Calculated properties

compound & system & method & remark & result \\
\hline
Cl atom loss from gaseous NbCl₅(OH₂) to form NbCl₄(OH₂) & - & r2SCAN-D4//ωB97X-D3(BJ) & not checked against measurements & bond dissociation energy D_0 3.13 eV \\
gas-phase reaction SiCl(CH3)3 + SiH3OSiOSiH3 → Si(CH3)3(SiCl(OSiH3)2) & second reactant: a molecular model of a twofold Si, which is a silylene; surface modeled: silica & ωB97M-V//ωB97X-D3(BJ) & - & Eckart tunnelling factor κ at 100 °C for the highest TS 1; Eckart tunnelling factor κ at 200 °C for the highest TS 1; Eckart tunnelling factor κ at 300 °C for the highest TS 1; Eckart tunnelling factor κ at 400 °C for the highest TS 1 \\
face-centered cubic Au & Ag–vacancy pair, in the lowest form on its migration path & GGA-PBEsol & a rival form or path lies close; this method missed its lab check & lowest principal value of the force dipole tensor (positive when it dilates the crystal) -7.9 eV; middle principal value of the elastic dipole tensor Pij (positive = expands the crystal) -7.9 eV; largest principal value of the elastic dipole tensor (positive for lattice expansion) -7.8 eV \\
clean silicon (001) surface with a 2×1 reconstruction & reaction Si2H6(g) → Si2H5* + H* (dissociative adsorption; Si2H5 goes to the Si atom and H to the As atom) at the two atoms of one dimer (bare Si and bare As), 2.36 nm² cell & r2SCAN+rVV10 & not checked against measurements & adsorption energy prior to reaction, negative for binding -0.65 eV \\